When the (11-20) surface of Hf2ZnN in R-3m (9.6 Å film) is calculated with DFT-PBEsol, the electron work function is 3.4 eV.

When a neutral tin-site vacancy (VSn) in Pd9Sn2Bi in P4/mmm (supercell size: 24 atoms, reference: pure elements) is calculated with DFT-PBEsol, the E_f is 3.6 eV.

We ran DFT (r2SCAN) on a (001) slab of Pt2Ni in I41/amd (5.7-Å-thick slab) and found that its DOS within ~0.2 eV of EF is 1.090 states/eV per atom, its spin polarization around the Fermi energy is -59.32 % and its maximum local spin moment is 1.069 Bohr magnetons.

We ran hybrid DFT (HSE06) on Ga8As5N3 in I4/mmm (remark: doubtful: it includes the strain energy of another functional's geometry) and found that its enthalpy of formation is 0.4 eV atom⁻¹.

When a neutral germanium-on-scandium antisite defect (GeSc) (next to 3 As and 3 Te) in Sc6GeAs2Te3 in P-1 (supercell size: 36 atoms, reference: pure elements) is calculated with optB88-vdW (remark: doubtful: it includes the strain energy of another functional's geometry), the E_f is 2.9 eV.

We ran DFT-PBEsol on a niobium-for-germanium substitution (NbGe) in Mn2CoGe in F-43m (substitution level 1/8) (remark: doubtful) and found that its energy of substitution is 1.0 eV.

When a lithium-for-silicon substitution (LiSi) in ditantalum silicide in I4/mcm (substitution level 1/8) is calculated with r2SCAN+SOC, the energy of substitution is 2.8 eV.

We ran v2-sregTM on a (110) slab of Sc2Zr2Ag in I4/mmm (4.5-Å-thick slab) (remark: doubtful) and found that its DOS within ~0.2 eV of EF is 1.383 states/eV per atom.

We ran DFT (r2SCAN) on KNaRu2O6 in C2/c (remark: not the ground state) and found that its min. optical phonon freq. at Γ (imag. as negative) is 53.25 1/cm.

When As substituting for Sb in Ba2MgSbO6 in Fm-3m (1 in 4) is calculated with DFT (r2SCAN), the energy of substitution is 0.9 eV.

When inverse perovskite Sr3SnO is calculated with MACE-MPA-0 (machine-learned potential), the bulk modulus is 46 GPa.

We ran PET-MAD-S 1.6 (machine-learned potential) on NaLiZnTe2 in P3m1 and found that its elastic stiffness coefficient c44 is 12.07 GPa, its Poisson's ratio (Hill) is 0.250, its vL (polycrystal) is 3.291 km/s, its S-wave velocity of the polycrystalline material is 1.900 km/s and its Debye temperature derived from elastic moduli is 212.0 K.

When a neutral arsenic-site vacancy (VAs) (site 1 of 3) in ordered In0.125Ga0.875P0.625As0.375 in Cm (supercell size: 32 atoms, reference: pure elements) is calculated with hybrid DFT (HSE06) (remark: doubtful: it includes the strain energy of another functional's geometry), the E_f is 3.6 eV.

We ran WC on a (001) slab of VNbO4 in I41/a (7.6-Å-thick slab) (remark: doubtful: it includes the strain energy of another functional's geometry) and found that its surface formation energy is 0.8 J/m2.

We ran SCAN+rVV10 on ordered Cs0.5Rb0.5Ag3Te2 in C2/m and found that its average volume per atom is 35 Å³ per atom.

We ran DFT-PBEsol on a beryllium-for-nickel substitution (BeNi) in barium nickelate in P63mc (substitution level 1/6) and found that its net μ_spin per cell is 1.997 Bohr magnetons and its maximum local spin moment is 0.315 Bohr magnetons.